Calculated properties

Calculations on Sc-doped wurtzite AlN with Sc on 27.1% of cation sites ((0001) film, +1% epitaxial strain, one Al$_{35}$Sc$_{13}$N$_{48}$ SQS supercell, single-domain state) with r2SCAN+rVV10 (remark: not checked against measurements) yield an effective piezoelectric coefficient d$_{33}$,f of a clamped film along the film normal of 11.95 pm/V. With scalar-relativistic r2SCAN, we obtain for a single gas-phase pair of neutral Be and Ne atoms (lowest-energy electronic solution found, vs. two non-interacting atoms) (remark: not checked against measurements) a pair potential V(r) at r = 1.2 Å of 3.771 eV, a pair potential V(r) at r = 1.3 Å of 2.654 eV, a pair potential V(r) at r = 1.4 Å of 1.990 eV, a pair potential V(r) at r = 1.5 Å of 1.571 eV, a pair potential V(r) at r = 1.6 Å of 1.282 eV and a pair potential V(r) at r = 1.8 Å of 0.884 eV. With r2SCAN meta-GGA, we obtain for the (21$\bar{3}$2) twin boundary in A3 Zr (remark: r2SCAN puts another bulk phase lower) a radius of the largest empty sphere, measured to the nearest atom center of 2.27 Å. Calculations on a free-standing (100) film of 8 cation layers cut from non-polar orthorhombic (Pbcn) HfO2 (indexed on a 4.9 × 5.7 × 5.2 Å cell, bare) with one-shot HSE06 on r2SCAN+rVV10 orbitals and geometries (remark: this method missed its lab check; the k-mesh can miss a band edge) yield an ionisation energy from the bulk band edge (mean of both faces) of 8.88 eV. Calculations on an In atom (bonded to 6 O at 2.10 to 2.39 Å) in a-In–Ga–Zn–O with cation ratio In:Ga:Zn = 1:1:2 (quenched structure 1, no defects) with HSE06 on r2SCAN geometries (remark: such values missed their lab check, which had only other elements; a learned potential made the glass) yield a quadrupole coupling constant C_Q of ¹¹⁵In of -114 MHz. With DFT (PBEsol), we obtain for adsorbed atomic F on the (110) surface of Mo (molybdenum) (space group #229) (unreconstructed vicinal (5 4 $\bar{1}$) surface, steps along [1$\bar{1}$1], terrace width 11.5 Å, one F atom per 8.1 Å of step length) (remark: not checked against measurements) an energy gain on moving from the preferred terrace site to the preferred step site (positive if more stable at the step) of 0.66 eV, a shift in step-edge energy per unit length for terrace-to-step transfer of fluorine of -81 meV/Å, a log10 of the step-to-terrace site occupancy ratio (most stable site of each, dilute Boltzmann estimate at 25 °C) of 11.1, a log10 of the step-to-terrace site occupancy ratio (most stable site of each, dilute Boltzmann estimate at 200 °C) of 7.0 and a log10 of the step-to-terrace site occupancy ratio (most stable site of each, dilute Boltzmann estimate at 400 °C) of 4.9. Calculations on the gas-phase reaction CH3CCN(CH3)CH3 → CH3CCNCH3 + CH3 with ωB97M-V//PBE0-D3(BJ) yield a ΔH_298K of reaction of 274.7 kJ mol⁻¹. Calculations on HCOOH on Rh(111) with 3.0 preadsorbed CH$_{2}$CHCH$_{2}$ per nm² (supercell area of 1.01 nm²) with rev-vdW-DF2 yield a q$_{Bader}$(ads) of -0.09 e, a change in work function due to adsorption of -0.25 eV and a highest harmonic vibrational frequency of the adsorbate of 2960 cm-1. With rev-vdW-DF2, we obtain for Ni(CO)$_{4}$ on the Ni/Si-terminated (111) surface of NiSi (remark: this method missed its lab check on binding energies; some starts fell apart, so it may be short-lived) a harmonic ΔG$_{ads}$ at 200 °C, 10 Pa of 0.27 eV, a harmonic ΔG$_{ads}$ at 300 °C, 10 Pa of 0.56 eV and a harmonic ΔG$_{ads}$ at 400 °C, 10 Pa of 0.85 eV. With HSE06-D3(BJ)//r2SCAN+rVV10, we obtain for the etch step (*Si)2(*SiBr)SiBr + H(g) → Si-H-Si, with the radical bridging the two atoms whose bond has parted (H• breaking the Si-Si back bond) on Si(100)-(2×1) slab fully Br-capped at the dimers, one Br per dimer atom (1.18 nm² supercell) (remark: not checked against measurements) an adsorption energy of the unreacted molecule (negative = exothermic) of -0.03 eV and a reaction energy with the separated reactants as the zero of energy of -0.66 eV. Calculations on the aqueous complexation equilibrium MoO$_{3}$(OH)⁻ + H⁺ + Cl⁻ = MoO$_{3}$Cl⁻ + H$_{2}$O with ωB97M-V/C-PCM//B3LYP-D4 with no outer waters and a literature proton hydration energy (remark: not checked against measurements, and ωB97M-V/SMD's mean absolute error on binding constants is 8.1 log units) yield a log K$_{eq}$ at 25 °C of 2.0. With optB88-vdW//r2SCAN+rVV10, we obtain for tricarbonyl(cycloheptatriene)molybdenum adsorbed on clean W(110) surface (surface cell area 1.13 nm²) (remark: not checked against measurements; the adsorbed molecule has a nearly broken bond) a molecular ΔE$_{ads}$ (negative for binding) of -5.32 eV. With r2SCAN meta-GGA, we obtain for an O atom (bonded to 1 In, 1 Ga and 2 Zn; to 1 In, 1 Ga and 1 Zn without the defect; 1.45 Å from the defect) at interstitial H (charge -1; as a hydroxyl; nearest metals Ga at 2.2 Å, Zn at 2.2 Å, Ga at 2.5 Å, Zn at 2.6 Å and In at 3.1 Å) in amorphous In-Ga-Zn oxide (In:Ga:Zn = 4:2:3) (remark: such values missed their lab check; a learned potential made the glass; metals trap two of the electrons, and in HSE06 such forms are almost never as stable as charge +1; includes a lasting rearrangement of the glass) a ¹⁷O quadrupole coupling C_Q (eQV_zz/h) of -2.62 MHz and a quadrupole asymmetry parameter η of 0.69. With rev-vdW-DF2//r2SCAN+rVV10, we obtain for the reaction 1/2 Cl2(g) → Cl(surface) on Pt(111) surface carrying 3.7 adsorbed chlorine atoms per nm², with no termination before adsorption (0.80 nm² supercell) (remark: r2SCAN+rVV10 missed its lab check; r2SCAN+rVV10's magnetism here may be an artefact) a mean energy change of the reaction on going from zero to this coverage of -1.40 eV and a mean ΔE$_{rxn}$ from 1.2 nm⁻² up to this coverage of -1.38 eV. With rev-vdW-DF2 on r2SCAN+rVV10 geometries, we obtain for one Mo atom on free-standing pristine monolayer 1H-MoS2, at 4% biaxial tension (remark: the same calculation in r2SCAN+rVV10 missed its lab check; may not be converged) an energy of the transition state for crossing the sheet, with the free atom as zero of -2.25 eV. Calculations on an O atom (bonded to 4 Ga; 3.13 Å from the defect) at an O vacancy (charge 0; the missing O was bonded to 3 Ga; nearest metals Ga at 1.5 Å, Ga at 1.9 Å, Ga at 2.5 Å, Ga at 3.1 Å and Ga at 3.5 Å) in amorphous Ga-Zn oxide (Ga:Zn = 5:1) with r2SCAN meta-GGA (remark: such values missed their lab check; a learned potential made the glass) yield a ¹⁷O quadrupole coupling C_Q (eQV_zz/h) of 2.43 MHz and a quadrupole asymmetry parameter η of 0.13.